| Formula | Space group | Theory | Result |
|---|---|---|---|
| Bi4(P2Se6)3 | P-1 | r²SCAN+rVV10 | C24 -1.2 GPa; C25 -1.2 GPa; C26 0.0 GPa; C34 1.4 GPa; C35 -0.6 GPa; C36 0.2 GPa |
| orthorhombic La4Pt3Ag | Pmm2 | r2SCAN meta-GGA | C11 101 GPa; C12 60.9 GPa; C13 64.8 GPa; C22 99.7 GPa; C23 76.8 GPa; C33 101 GPa |